First-principles data

| formula | symmetry | functional | result |
|---|---|---|---|
| InGaTe2 | P-6m2, No. 187 | r²SCAN | formation energy -0.45 eV per atom |
| Ba2Rh4GaSn | P-3m1, No. 164 | r²SCAN+rVV10 | net magnetic moment 0.00 μB per atom |